First-principles data

r2SCAN+rVV10 predicts that La2Pd2Se [R-3m, no. 166] has a La 5d PDOS per atom integrated over occupied states of 1.9, a centre of gravity of the occupied La 5d states with respect to the Fermi energy of -2.85 eV, a La 4f PDOS per atom integrated over occupied states of 0.2, a centre of gravity of the occupied La 4f states with respect to the Fermi energy of -2.54 eV, a Pd 4d PDOS per atom integrated over occupied states of 9.3 and a centre of gravity of the occupied Pd 4d states with respect to the Fermi energy of -3.19 eV.
r2SCAN predicts that KNa3Pa4O12 [Im-3] has an O 2p PDOS per atom integrated over occupied states of 4.7 and an occupied O 2p band center relative to the valence band maximum of -1.78 eV.
r2SCAN+rVV10 gives NaLiTl2Cl4 [Imma, no. 74] a Tl 6s PDOS per atom integrated over occupied states of 1.9, an occupied Tl 6s band center relative to the valence band maximum of -3.25 eV, a Tl 6p PDOS per atom integrated over occupied states of 0.8, a Cl 3p PDOS per atom integrated over occupied states of 5.6 and an occupied Cl 3p band center relative to the valence band maximum of -2.00 eV.
r2SCAN+rVV10 predicts that C4H4Br2CuN8O6 [P2_1/c, no. 14] has a Cu 3d PDOS per atom integrated over occupied states of 9.2, an occupied Cu 3d band center relative to the valence band maximum of -2.19 eV, a C 2p PDOS per atom integrated over occupied states of 2.4, an occupied C 2p band center relative to the valence band maximum of -6.19 eV, an O 2p PDOS per atom integrated over occupied states of 4.7 and an occupied O 2p band center relative to the valence band maximum of -3.15 eV.
r2SCAN+rVV10 gives CeYC2Br2 [Cm, no. 8] a Ce 5d PDOS per atom integrated over occupied states of 2.0, a Ce 4f PDOS per atom integrated over occupied states of 1.1, a centre of gravity of the occupied Ce 4f states with respect to the Fermi energy of -0.56 eV, an Y 4d PDOS per atom integrated over occupied states of 1.8, a C 2p PDOS per atom integrated over occupied states of 3.0 and a Br 4p PDOS per atom integrated over occupied states of 5.3.
r2SCAN+U gives Ni2Fe3Ti(PO4)6 [R3, no. 146] a P 3p PDOS per atom integrated over occupied states of 1.0, a centre of gravity of the occupied P 3p states with respect to the Fermi energy of -5.22 eV, an O 2p PDOS per atom integrated over occupied states of 5.1 and a centre of gravity of the occupied O 2p states with respect to the Fermi energy of -3.03 eV.
r2SCAN gives Sc5Ir6Ga [Immm] a Ga 4p PDOS per atom integrated over occupied states of 2.4 and a centre of gravity of the occupied Ga 4p states with respect to the Fermi energy of -4.28 eV.
r2SCAN+U predicts that InNpVCl6 [P-31c] has an In 5s PDOS per atom integrated over occupied states of 2.0, an occupied In 5s band center relative to the valence band maximum of -2.53 eV, an In 5p PDOS per atom integrated over occupied states of 0.6, a Np 6d PDOS per atom integrated over occupied states of 1.6, a Np 5f PDOS per atom integrated over occupied states of 4.2 and an occupied Np 5f band center relative to the valence band maximum of -0.46 eV.
r2SCAN predicts that Mn2CrVSe6 [R3, no. 146] has a Mn 3d PDOS per atom integrated over occupied states of 5.3, a centre of gravity of the occupied Mn 3d states with respect to the Fermi energy of -3.59 eV, a Cr 3d PDOS per atom integrated over occupied states of 4.7, a centre of gravity of the occupied Cr 3d states with respect to the Fermi energy of -2.43 eV, a V 3d PDOS per atom integrated over occupied states of 3.7 and a centre of gravity of the occupied V 3d states with respect to the Fermi energy of -1.66 eV.
r2SCAN+U+rVV10 predicts that C8H8Cu3Na2O16 [P-1, no. 2] has a Cu 3d PDOS per atom integrated over occupied states of 9.2, an occupied Cu 3d band center relative to the valence band maximum of -3.58 eV, a H 1s PDOS per atom integrated over occupied states of 0.8, an occupied H 1s band center relative to the valence band maximum of -6.09 eV, a C 2p PDOS per atom integrated over occupied states of 2.0 and an occupied C 2p band center relative to the valence band maximum of -6.50 eV.
r2SCAN gives Mg3Zr2In3 [Pmmm, no. 47] a Zr 4d PDOS per atom integrated over occupied states of 3.5, a centre of gravity of the occupied Zr 4d states with respect to the Fermi energy of -1.57 eV, an In 5s PDOS per atom integrated over occupied states of 1.2, a centre of gravity of the occupied In 5s states with respect to the Fermi energy of -6.02 eV, an In 5p PDOS per atom integrated over occupied states of 2.7 and a centre of gravity of the occupied In 5p states with respect to the Fermi energy of -2.76 eV.
r2SCAN gives Co2In2Ga [Immm] a Ga 4s PDOS per atom integrated over occupied states of 1.2, a centre of gravity of the occupied Ga 4s states with respect to the Fermi energy of -6.50 eV, a Ga 4p PDOS per atom integrated over occupied states of 2.2 and a centre of gravity of the occupied Ga 4p states with respect to the Fermi energy of -4.21 eV.
r2SCAN predicts that Mg2Ag9Sn [P4/mmm, no. 123] has an Ag 4d PDOS per atom integrated over occupied states of 9.9, a centre of gravity of the occupied Ag 4d states with respect to the Fermi energy of -5.07 eV, a Sn 5s PDOS per atom integrated over occupied states of 1.7, a centre of gravity of the occupied Sn 5s states with respect to the Fermi energy of -7.39 eV, a Sn 5p PDOS per atom integrated over occupied states of 3.3 and a centre of gravity of the occupied Sn 5p states with respect to the Fermi energy of -3.19 eV.
r2SCAN predicts that AgPd2Te3 [P-3m1, no. 164] has an Ag 4d PDOS per atom integrated over occupied states of 9.9, a centre of gravity of the occupied Ag 4d states with respect to the Fermi energy of -3.84 eV, a Pd 4d PDOS per atom integrated over occupied states of 9.2, a centre of gravity of the occupied Pd 4d states with respect to the Fermi energy of -3.06 eV, a Te 5s PDOS per atom integrated over occupied states of 1.8 and a centre of gravity of the occupied Te 5s states with respect to the Fermi energy of -11.27 eV.
r2SCAN+rVV10 gives C5H11N13O7 [P-1, no. 2] a C 2p PDOS per atom integrated over occupied states of 2.0, an occupied C 2p band center relative to the valence band maximum of -6.95 eV, a H 1s PDOS per atom integrated over occupied states of 0.4, an occupied H 1s band center relative to the valence band maximum of -8.35 eV, an O 2p PDOS per atom integrated over occupied states of 4.6 and an occupied O 2p band center relative to the valence band maximum of -3.79 eV.
r2SCAN predicts that Mg8Ir2Ga [C2/m, no. 12] has an Ir 5d PDOS per atom integrated over occupied states of 8.8, a centre of gravity of the occupied Ir 5d states with respect to the Fermi energy of -2.35 eV, a Ga 4s PDOS per atom integrated over occupied states of 1.7, a centre of gravity of the occupied Ga 4s states with respect to the Fermi energy of -6.23 eV, a Ga 4p PDOS per atom integrated over occupied states of 3.7 and a centre of gravity of the occupied Ga 4p states with respect to the Fermi energy of -2.43 eV.